Simulation summary

At the DFT (r2SCAN) level, Y₅Si₃N₉ in Cmce shows an elongation of the Wulff shape of 1.06, a flatness of the Wulff polyhedron of 1.29, a Wulff area fraction of the main facet family of 22 %, a mean surface energy of the equilibrium morphology of 1.71 J/m^2, a formation energy of a 5 nm nanoparticle of -1.463 eV atom⁻¹ and a Wulff crystal sphericity of 0.95.
According to DFT (r2SCAN), PbTi₄C₃ in R3̄m has a G-modulus of 121 GPa and a modulus of elasticity in tension of 295 GPa.
At the DFT (r2SCAN) level, the (112) surface of YHf2Re6 in I41/amd shows a workfunction of 4.2 eV.
At the SCAN level, Sc3O in P-3m1 (remark: the magnetic order is undecided) shows a largest atom-resolved magnetic moment of 0.44 Bohr magnetons, a magnetization of 0.11 T, a Fermi-level spin polarization magnitude of 1 % and an E(lowest non-FM order) − E(FM) of -3 meV per magnetic atom.